compound	space group	case	functional	remark	ionization potential (IP) [eV]
ordered Cd0.2Hg0.6Zn0.2Te(11-20) surface	R3m, #160	9.1 Å film	BEEF-vdW	-	5.29
cadmium iodide (CdI2)	P-3m1, #164	sheet, 1 layer	HSE06+D3	-	7.01
barium silicide (Ba2Si)	Pnma, #62	(0 1 0) face, 10.5 Å film	r²SCAN	-	2.15
ordered Sn0.5Ge0.5Se0.5Te0.5(11-20) surface	R3m, #160	8.4 Å film	LAK	-	4.87
yttrium scandium phosphide (YSc5P6)	C2/m, #12	(0 1 0) face, 5.6 Å film	HSE06	-	4.46
magnesium telluride (MgTe)	R-3m, #166	sheet, 2 layers	TASK	-	6.14
tin zinc sulfide (SnZnS2)	Cm, #8	sheet, 1 layer	MS-PBEl	doubtful	5.89
Sn3Ge2S2Se8	Cm	sheet, 2 layers	sX-LDA	doubtful	6.49